At the rev-vdW-DF2//r2SCAN+rVV10 level, the reaction Hf* + 4 F* + 3 SiBr4(g) → Hf vacancy + HfFBr3(g) + 3 SiFBr3(g) at a top Hf atom (originally bonded to 6 F; already out on the surface, 6.3 Å from its lattice site) on fluorinated monoclinic HfO2(-111) surface at a F coverage of 18.3 nm⁻² (rebuilt surface structure, A_cell = 1.31 nm²) (remark: r2SCAN+rVV10 missed its lab check on which materials etch; the surface has many rebuilt forms, and lower ones may exist; the surface is metastable, as it has a lower form) shows a total reaction energy per atom removed of 1.23 eV.
At the r²SCAN level, a freestanding (0001) thin film (t = 2.45 nm) of Ta2N (P-3m1, No. 164) (atomic layers: 15, termination: Ta on N (both surfaces), as-cut outer layer spacing: 1.26 Å) (remark: this method missed its lab check on elements' work functions) shows a work function of 4.93 eV.
According to r²SCAN, Ir on Zr's site in monoclinic ZrO2 (P21/c) (net spin 1 μB at charge -4 and 0 μB at charge -5) (remark: it has rearranged away from the named sites; one charge is never the lowest (negative U); such energies were too low in their lab check) has a vertical electron photoionization energy of the defect in charge state -5 of 1.57 eV.
At the HSE06 level, an O vacancy with added S near the interface of HfO2 on Si(001) (0.3 Å into the amorphous HfO2 from interface 1, the upper (001) face of Si against HfO2) (remark: one site in one model; the defect moves or rebonds away from this site; a nearby site is lower; includes a wider rearrangement of the stack; not checked against measurements) shows an energy required to remove S as a free atom with EF at the top of the Si valence band of 5.76 eV and a binding energy relative to an isolated S atom with the Fermi level at Si midgap (positive = bound) of 4.63 eV.
At the r2SCAN+rVV10 level, S-substitutional In in freestanding ML 1T-HfS2 (remark: depends on the cell's size; a lower bound, as the guest's own compounds aren't counted; not checked against measurements) shows a neutral defect formation energy under Hf-rich conditions, with μ_In referenced to solid In of 1.57 eV and a neutral defect formation energy under S-rich conditions, with μ_In referenced to solid In of 4.17 eV.
At the r²SCAN level, a Mn-on-Cu substitution in CuAl2 (I4/mcm, No. 140) (theta phase, supercell of 96 atoms when defect-free) shows a largest eigenvalue of the elastic dipole tensor of 2.3 eV.
At the BEEF-vdW on rev-vdW-DF2 geometries level, an ordered monolayer of the phosphonic acid C7H9O3P (R-PO(OH)2 → RPO3H* + ½ H2, R = benzyl) on (0001) face of bare ruthenium (remark: this kind of calculation missed its lab check) shows a coverage Γ of lowest E per molecule (tested at 3.17, 3.97 and 4.54) of 3.17 molecules/nm².
According to HISS, V_Ge near the interface of HfO2/SiO2 on Si0.75Ge0.25(001) strained to Si (4.5 Å from interface 4 toward the Si0.75Ge0.25 bulk, bottom (001) Si0.75Ge0.25/SiO2 boundary, bonds to 1 Ge + 3 Si) (remark: one site in one model; a nearby site is lower; a lower state of another sort isn't counted; not converged with the cell's size; the same calculation in HSE06 missed its lab check) has a Fermi level position above the Si0.75Ge0.25 VBM where the stable charge state changes between +1 and 0 of 0.40 eV, a Fermi level position above the Si0.75Ge0.25 VBM where the stable charge state changes between 0 and -1 of 0.63 eV and a Fermi level position above the Si0.75Ge0.25 VBM where the stable charge state changes between -1 and -2 of 0.91 eV.
At the r²SCAN level, CoAl (Pm-3m, No. 221) (under equibiaxial tensile strain in the (111) plane, relaxed along the normal) (remark: not checked against measurements; run without spin, though a magnetic state lies lower at the highest stress) shows a theoretical strength σth under biaxial loading (first maximum of true stress vs. strain) of 37.2 GPa, a biaxial engineering strain at peak stress of 20 % and an ideal strength normalized by the biaxial modulus of 0.079.
At the RPBE ΔSCF on r2SCAN+rVV10 geometries level, a surface Rh atom (bonded to 9 Rh, and to Cl of the adsorbate; 0.2 Å above the adsorbate-free surface's top heavy atom; one of 3 alike) beside intact adsorbed InCl3 on clean (111) surface of rhodium (θ = 1.01 nm⁻²) (remark: its lab check passed, but had no case like this; at best metastable, as a reacted form is lower) shows a Rh 3d5/2 core-level binding energy (CLBE, Fermi-level reference, aligned to one measured peak) of 306.97 eV and a Rh 3d5/2 binding energy shift relative to the substrate peak of -0.25 eV.
At the r²SCAN level, ZrSi2 (Cmcm) (C49 structure, axes c < a < b, in shear on (010) along [001], other stresses relaxed) (remark: this method missed its lab check) shows a theoretical strength in shear τth (first local maximum of the Cauchy stress) of 15.2 GPa and a theoretical strength as a fraction of the shear modulus (τth/μ) of 0.138.
At the rev-vdW-DF2 level, Al(C5H7O2)3(cr) (molecular solid crystallizing in P21/c, primitive cell containing 12 formula units) (remark: this method missed its lab check on differences between like compounds; this functional's sublimation energies depend on the pseudopotentials) shows a static sublimation energy without vibrational contributions of 141.2 kJ/mol, an enthalpy of sublimation at 298 K, estimated as the static sublimation energy minus 2RT of 136.2 kJ/mol, a static sublimation energy without molecular relaxation of 150.3 kJ/mol and a monomer relaxation energy E(optimized) − E(crystal geometry) of -9.1 kJ/mol.
According to detailed balance with unit sticking on rev-vdW-DF2, AlHI2 adsorbed on Al-terminated D023-ZrAl3(110) (remark: this method missed its lab check on binding energies) has a log10 of the desorption rate constant in s⁻¹ at 200 °C of -9.1, a log10 of the desorption rate constant in s⁻¹ at 300 °C of -4.5 and a log10 of the desorption rate constant in s⁻¹ at 400 °C of -1.3.
According to HSE06, a pair made of a Ge-on-Ga substitution and a vacancy on the N sublattice in wurtzite GaN (charge +1, spin 1/2, about C3v symmetry, nucleus: Ga with 4 N at 1.94 to 1.97 Å, 3.18 Å from the atom with the most spin, mean of 6 alike) (remark: the isotropic part lacks core polarization) has a principal value of A(⁶⁹Ga) closest to zero of -8.35 MHz, a ⁶⁹Ga principal hyperfine coupling constant (second largest in magnitude) of -9.02 MHz and a principal value of A(⁶⁹Ga) with the greatest magnitude of -9.83 MHz.
According to r2SCAN ΔSCF on r2SCAN+rVV10 geometries, an N atom (in C2H6N; bonded to 2 C, and to 2 Ir of the surface) of the adsorbed product of the step Ti(NMe2)4 → Ti(NMe2)3* + NMe2* on bare Ir(111) (coverage 0.98 per nm²) (remark: its lab check passed, but had no case like this; the product may have lower forms) has a N 1s core-level binding energy (CLBE, Fermi-level reference, aligned to one measured peak) of 398.65 eV.
At the r²SCAN level, Lu on Hf's site next to a vacancy of O in monoclinic HfO2 (P21/c) (on the O site with 3 Hf neighbours at a mean 2.08 Å, net spin 0 μB at charge +1 and 1 μB at charge 0, in a metastable form at charge 0) (remark: this method missed its lab check) shows an E(0/+1) - E_VBM of 3.16 eV and an E_CBM - E(0/+1) of 1.42 eV.
At the harmonic transition-state theory on RPBE//rev-vdW-DF2 level, the reaction Ta(CH3O)(NH2)* → Ta(NH2)* + CH3O* on N-terminated ε-TaN(10-11) shows a log10 of the rate constant of the forward reaction in s⁻¹ at 200 °C of 0.6, a log10 of the rate constant of the forward reaction in s⁻¹ at 300 °C of 2.6, a log10 of the rate constant of the forward reaction in s⁻¹ at 400 °C of 4.0 and a 300 °C reverse rate constant per site at unit coverages, log10(k/s⁻¹) of 9.1.
According to HSE06-D3(BJ)//r2SCAN+rVV10, the ligand transfer F* + AlCl(CH3)2 → CH3* + AlFCl(CH3), which hands CH3 to a top Ga atom (originally bonded to 3 F and 2 O; already with 1 CH3 in place of as many F) on (010) surface of fluorinated β-Ga2O3, 11.6 F atoms/nm² (surface area of 1.37 nm² per cell) (remark: not checked against measurements; the ligand ends on another atom; the surface is metastable, as it has a lower form) has an energy change from the most tightly bound state found to the separated products of 2.01 eV.
According to r2SCAN with semicore states, an In atom (bonded to 6 O at 2.12 to 2.26 Å) in In-Zn-O in the amorphous phase (In:Zn at. ratio 5:1) (defect-free quenched configuration #7) (remark: such values missed their lab check, which had only other elements; a learned potential made the glass) has a nuclear quadrupole interaction constant C_Q(¹¹⁵In) of -132 MHz.
According to HSE06, a Mo-on-Al substitution in alpha-Al2O3 (R-3c, No. 167) (M_tot = 1 μ_B at q = +2, M_tot = 2 μ_B at q = +1) (remark: from an extrapolated curve; such barriers missed their lab check, and real ones can be far lower) has a classical barrier for hole capture at charge state +1 (configuration-coordinate diagram) of 0.28 eV.
At the r2SCAN molecular dynamics level, one impact of a neutral 50 eV Ar atom on rearranged form of amorphous Si3N4 with F and NH (incident along the normal, aimed at a point 0.1 Å from the middle of the widest gap between the top atoms, on a line that passes 0.24 Å from H 1.7 Å below the top and 0.37 Å from N 2.5 Å below the top, slab at 0 K, at the moment of the greatest force on the projectile) (remark: one trajectory, not a mean; a learned potential made the glass) shows a force felt by the impacting particle of 30.4 eV/Å, a d(projectile–nearest N) of 1.62 angstrom and an E_kin,proj of 30.00 eV.
According to ωB97M-V//ωB97X-D3(BJ), gaseous Nb(CF3)Cl4 (name: tetrachloro(trifluoromethyl)niobium) has an energy change on structural relaxation of the cation after vertical ionization of -1.83 eV and an energy of the optimised anion relative to the vertically formed anion of -0.54 eV.
According to r²SCAN, an Ir-on-N substitution in V2N (P-31m, No. 162) (lowest-energy inequivalent site) has a partial charge on iridium from Bader analysis of -1.95 e, a local magnetic moment on Ir of 0 μ_B, a relaxation volume ΔV_rel of 15.2 Å³ and a shortest Ir-V interatomic distance of 2.21 angstrom.
At the HSE06 level, Cr diffusing interstitially in Si2N2O (Cmc21, No. 36) (path: the lowest for long-range travel along one line, charge +1) (remark: not checked against measurements) shows a migration energy ΔEm of 0.34 eV and an activation volume for migration (positive when the barrier increases with pressure) of 5.6 Å³.
According to rev-vdW-DF2, SiH3 adsorbed on Mo(110) precovered with 2.3 acac per nm² (1.75 nm² cell, acac: acetylacetonate) (remark: the layer has a lower arrangement that the search missed) has a closest Si(ads)–Mo(surf) contact of 2.49 angstrom, a closest H(ads)–Mo(surf) contact of 1.85 angstrom and a maximum Si-H bond length within the adsorbate of 1.73 angstrom.
According to r2SCAN on HSE06 geometries, a Cd-on-Ge substitution in rutile GeO2 (P42/mnm, No. 136) (charge -1, spin 1/2, about D2h symmetry, nucleus: O with 2 Ge at 1.83 to 1.85 Å and 1 Cd at 2.07 Å, 2.07 Å from the atom with the most spin, mean of 4 alike) (remark: in a test radical the isotropic part was over 25% off the all-electron value) has an a_iso(¹⁷O) of -44.3 MHz and an A_dip(¹⁷O) (A∥ = A_iso + 2A_dip) of -28.5 MHz.
According to r²SCAN, CaO (Fm-3m) (in shear on (111) along [11-2], other stresses relaxed) has a bond distance r_Ca–O (bond with the largest elongation, shear strain 0%) of 2.396 angstrom, a bond distance r_Ca–O (bond with the largest elongation, shear strain 1.4%) of 2.404 angstrom, a bond distance r_Ca–O (bond with the largest elongation, shear strain 3.5%) of 2.416 angstrom, a bond distance r_Ca–O (bond with the largest elongation, shear strain 7%) of 2.440 angstrom, a bond distance r_Ca–O (bond with the largest elongation, shear strain 10.5%) of 2.465 angstrom and a bond distance r_Ca–O (bond with the largest elongation, shear strain 14%) of 2.494 angstrom.
According to DD-r2SCAN + one-dimensional multiphonon theory with HSE06 coupling, a Mn-on-Hf substitution in zircon-type HfSiO4 (M_tot = 4 μ_B at q = +1, M_tot = 3 μ_B at q = 0) (remark: the spin is unsure; the carrier moves to other atoms on the way, and a lower barrier may exist; other routes probably dominate; such values missed their lab check badly, and real capture can be far faster) has a direct MPE hole capture cross section at 300 K (initial charge 0) of 3.1e-17 cm².
According to r²SCAN, Al on La's site next to Si on La's site in hexagonal La2O3 (P-3m1) (charge -1, C1 symmetry, local vibrational mode: the 3rd highest of 7, mainly a stretch of O-Si) (remark: its lab check passed, but had no case like this; the structure may be metastable in r2SCAN) has a harmonic vibrational frequency shift on substituting ³⁰Si for the defect's ²⁸Si of -6.5 cm⁻¹ and a ¹⁶O → ¹⁸O isotope shift of the harmonic frequency for an O atom 1.72 Å from the defect Si atom of -21.1 cm⁻¹.
At the r²SCAN level, TaAl3 (I4/mmm) (D022 structure, under a constant hydrostatic pressure of 8 GPa, in tension along [001], other stresses relaxed, stress and strain counted from the hydrostatic state) shows a σ_true at 15% tensile strain of 35.0 GPa.
At the r2SCAN+rVV10 level, an N atom (bonded to 2 C and Hf; one of 2 alike) of intact adsorbed HfCp(NMe2)3 on clean InP(110) (θ = 0.68 nm⁻²) shows a length of the N–C bond of 1.45 angstrom, a length of the N–Hf bond of 2.04 angstrom and a height z (z = 0 at the top heavy atom of the adsorbate-free surface) of 4.9 angstrom.
According to r²SCAN, a near-interface V_P at the Al2O3/InP(001) interface, In-terminated (1.9 Å into the InP from interface 2, the lower cation-terminated (001) face of InP against Al2O3, at a site bonded to 4 In) (remark: one site in one model; one charge is only metastable; the same calculation in HSE06 missed its lab check) has a Fermi level position above the InP VBM where the stable charge state changes between -1 and -2 of 1.44 eV and a Fermi level position above the InP VBM where the stable charge state changes between -2 and -3 of 1.47 eV.